DFT results

DFT-HSE06 run on Na3PuO4 in Fmmm, +1.2% biaxial strain in the (001) plane finished: highest spin moment of any atom = 3.473 μ_B
DFT-r2SCAN run on Ga2Se2Te in I41md, +1% biaxial strain in the (100) plane, other dimensions held (remark: doubtful) finished: electron effective mass m* = 0.42 m_e
DFT-PBEsol run on V₅Si in Cmmm, (001) in-plane biaxial strain of +2% finished: DOS near EF (about ±0.2 eV) = 0.959 states/eV per atom, E_strain = 8.652 meV/atom, half-trace of the in-plane stress tensor (compression negative) = 5.698 GPa
r²SCAN+rVV10 run on Ti₂ZrSe₂Te₄ in P3m1 finished: ΔHf = -0.9 eV atom⁻¹
DFT-PBEsol run on CrB-type manganese monoboride, (010) in-plane biaxial strain of -0.8% finished: calculated VBM–CBM gap = 0.0 eV; vs experiment: unstrained MnB (Pnma): band gap = 0 eV (a metal, no gap)
DFT-HSE06 run on Ag₂CdGeS₃Te in P1 finished: relative energy vs. Cm ordering = 5.574 meV/atom
OFR2 run on TaMoIrRh in Pmmm finished: ΔHf = -0.4 eV atom⁻¹
PET-OMat-S (machine-learned potential) run on TaMoCo₅Pt in C2 finished: V/N = 12 Å³/atom